## RhCoAs [Pnma], +3.6% uniaxial strain along [010], other dimensions held
MACE-MPA-0 (machine-learned potential) results
ΔE vs. the undeformed cell: 15.93 meV per atom
σ (uniaxial, tension positive): 10.12 GPa

## EuHgO2 [P6_322]
PBE+U results
maximum site-projected spin moment: 6.710 μ_B

## MnPtSb [F-43m]
LDA results
remark: doubtful
DOS within ~0.4 eV of EF: 0.277 states/eV per atom

## ordered Hf0.4Zr0.6O2 [I4/mmm], under biaxial strain of +3.6% in the (001) plane
PBEsol results
volume: 11 Å³/atom

## GeSi2N4 [Pm], -3% uniaxial deformation along [100]
SevenNet-0+D3(BJ) (machine-learned potential) results
volume: 11 Å³/atom

## InGa5N4As2 [Cm], -1.5% uniaxial deformation along [010]
PBEsol results
first-shell Ga bond distance (max.): 2.056 Å
mean transverse normal strain: 0.437 %

## In2Al4N5Sb [P3m1], under biaxial strain of -1% in the (0001) plane
rev-vdW-DF2 results
out-of-plane strain normal to (0001): 0.363 %

## Na4LiH5 [I4/mmm]
PET-MAD-S 1.6 (machine-learned potential) results
lowest zone-center optical phonon frequency (negative if imaginary): -212.2 cm⁻¹